{"formula": "orthorhombic SnPd₂Ba", "sg": "Pmmn", "xc": "r2SCAN meta-GGA", "mean atomic volume [Å^3/atom]": 26.0}
{"formula": "hexagonal TiBaS₃(11-20) surface", "sg": "P6₃/mmc", "xc": "r²SCAN+rVV10", "work function Φ [eV]": 5.29}
{"formula": "rhombohedral Ta₂Sr₃O₈", "sg": "R-3m", "xc": "r2SCAN meta-GGA", "total magnetic moment per atom [μ_B/atom]": 0.00}
{"formula": "La4O4TeS2", "sg": "Amm2", "xc": "HSE06 hybrid DFT", "theoretical direct band gap [eV]": 2.50}
{"formula": "tetragonal CuZrSiAs", "sg": "P4/nmm", "xc": "r2SCAN meta-GGA", "bulk modulus [GPa]": 133}
{"formula": "chalcopyrite CdSiAs₂", "xc": "r²SCAN+rVV10", "theoretical band gap Eg [eV]": 1.15, "expt.": "band gap 1.55 eV (chalcopyrite, 298 K, direct)"}
{"formula": "orthorhombic Mn₂Lu", "sg": "Cmcm", "xc": "r2SCAN meta-GGA", "mean atomic volume [Å^3/atom]": 18.3}
{"formula": "A15 Ta3Au", "sg": "Pm-3n", "case": "(210) surface", "xc": "r2SCAN meta-GGA", "work function Φ [eV]": 4.38}
{"formula": "orthorhombic NbZrB₂", "sg": "Amm2", "xc": "r2SCAN meta-GGA", "minimum over directions of the phonon-limited resistivity ρ at 300 K (r2SCAN, with SOC correction if any) [μΩ cm]": 7.93}
{"formula": "tetragonal CdCaF₄", "sg": "P4/mmm", "xc": "r²SCAN+rVV10", "remark": "without LO-TO splitting", "maximum zone-center phonon frequency (no LO-TO splitting) [cm^-1]": 406}
{"formula": "Sc4P3Se", "sg": "Cmmm", "xc": "r2SCAN meta-GGA", "ΔHf [eV/atom]": -1.79}
{"formula": "monoclinic Zr₃Ca₂O₈", "sg": "C2/m", "xc": "HSE06 hybrid DFT", "theoretical band gap Eg [eV]": 5.39}
{"formula": "tetragonal Rh₂Mg₄Ce", "sg": "P4₂/mnm", "xc": "r2SCAN meta-GGA", "shear modulus [GPa]": 29, "E-modulus [GPa]": 74}
{"formula": "CaAg2Ga", "sg": "Pnma", "xc": "r²SCAN, for the best-conducting or the mean polarisation", "remark": "above a zero of ε1 at 0.81 eV that is too damped to count", "lowest plasmon energy for the most conductive or the average polarisation [eV]": 9.53}
{"formula": "orthorhombic Ag₂BaGeTe₄", "sg": "I222", "xc": "HSE06 hybrid DFT", "mean atomic volume [Å^3/atom]": 33.3}
{"formula": "hexagonal Al₂Cu₃Ti", "sg": "P6₃/mmc", "xc": "r2SCAN meta-GGA", "r2SCAN electron-phonon resistivity at 300 K in the lowest-resistivity direction [μΩ cm]": 29.03}
{"formula": "tetragonal V₄CaO₉", "sg": "P4/n", "case": "transition: Néel", "xc": "HSE06 fit to orders, Monte Carlo", "Néel temperature from HSE06 energy mapping [K]": 11}
{"formula": "CePtGa4", "sg": "Cmcm", "xc": "r2SCAN meta-GGA", "shear modulus [GPa]": 47, "E-modulus [GPa]": 121}
{"formula": "Hf5O2N5", "sg": "C2/m", "xc": "r²SCAN with the coupling to phonons", "linear specific heat coefficient at the r2SCAN level [mJ/(mol K²)]": 2.97}
{"formula": "antiperovskite Mg₃AsN", "xc": "HSEsol", "theoretical direct band gap [eV]": 2.28, "theoretical energy gap including spin-orbit interaction [eV]": 2.21, "D_calc [g/cm^3]": 3.68, "energy relative to competing phases [meV per atom]": -67}
{"formula": "triclinic Ta₂Te₉", "sg": "P-1", "xc": "perturbation theory (r²SCAN)", "electronic dielectric constant supplied to AMSET": 14.0}
{"formula": "Cs4P2Se9", "sg": "C2/c", "xc": "phonons at Γ and the response to a field (r²SCAN+rVV10)", "total (electronic + ionic) dielectric constant passed to AMSET": 7.2, "effective PO phonon energy ħω_PO [meV]": 10}
{"formula": "tetragonal FeCuCa₂O₃Se", "sg": "P4/nmm", "xc": "r2SCAN meta-GGA", "remark": "without LO-TO splitting", "maximum zone-center phonon frequency (no LO-TO splitting) [cm^-1]": 678}
{"formula": "ThCoSn", "sg": "P-62m", "xc": "r2SCAN meta-GGA", "mean atomic volume [Å^3/atom]": 21.0}